DFT results

We ran r2SCAN on a suspended 1.17 nm diameter [2-1-10]-oriented nanowire of vanadium disilicide (space group P6_222, no. 180) (39 atoms per unit cell, composition V13Si26) and found that its broken-bond fraction of the ideal bulk-truncated structure (bulk bonds ≤ 2.99 Å) is 21 % and its fraction of undercoordinated atoms in the ideal bulk-cut structure is 64 %.